DFT results

formula; space group; system; functional; remark; me* [m₀]
SnZnSe2; R3m; two-dimensional crystal, 2-layer stack; rev-vdW-DF2; -; 0.43
Sr2OsH6; Fm-3m; -; r²SCAN+SOC; -; 0.77
boron nitride (BN); P-6m2; two-dimensional crystal, 1-layer; DFT (PBE); doubtful; 0.82
GaBAl2As2Sb2; Cm; -; DFT-LDA; doubtful: the gap is so narrow that the bands may be inverted; 0.07
orthorhombic SiP2; Pbam; sheet, 1 layer; r²SCAN+D3(BJ); -; 0.26
In4P3As; Cm; -; DFT (PBEsol); -; 0.03
Mg4SnGeSi2N8; P1; -; DFT (PBEsol); -; 0.29
Rb4SeS; P4/mmm; -; r2SCAN meta-GGA; -; 0.35
Al6P2As3Sb; Cm; -; DFT (PBEsol); -; 0.32
Sr4Zr3SnO12; P4/m; -; DFT (PBE); -; 0.49
Ga3AlO6; Cm; -; r2SCAN meta-GGA; -; 0.30
Ti2GeO6; C222; -; r2SCAN meta-GGA; doubtful; 1.63
ScAlTaNbO8; Cm; -; RPBE; -; 1.22
Y2ScInN4; R-3m; -; DFT-LDA; -; 0.39
Pb4SSeTe2; Pmm2; -; DFT (PBE); doubtful; 0.15
Al2Ga4P2As3Sb; Cm; -; r2SCAN meta-GGA; -; 0.16
Ge2TeSe; Pmc2_1; two-dimensional crystal, 1-layer; rev-vdW-DF2; doubtful; 0.11
Cs2SnBr2ClI3; Fmm2; -; DFT (PBE); -; 0.36
In2Ga2AlP5; R3m; -; DFT (PBE); -; 0.09
Sc2GaAl2N5; Imm2; -; DFT-LDA; -; 0.96
CdMgZn2Se2Te2; Cmm2; -; r2SCAN meta-GGA; -; 0.13
1T-hafnium disulphide; P-3m1; two-dimensional crystal, 3-layer stack; r²SCAN+D3(BJ); -; 0.47
InGaS2; P63mc; sheet, 1 layer; optB88-vdW; -; 0.21
PAsO4; Pnma; two-dimensional crystal, 2-layer stack; r²SCAN+D3(BJ); doubtful; 1.09